First-principles data

At the hybrid DFT (HSE06) level, a tantalum atom occupying a silicon lattice site (TaSi) in ZrSiO4 (zirconium silicate) (I4_1/amd, no. 141) shows a distance from the Ta atom to its nearest neighbour, O (charge -3) of 1.88 Å and a displacement of the Ta atom from the lattice site (charge -3) of 0.24 Å.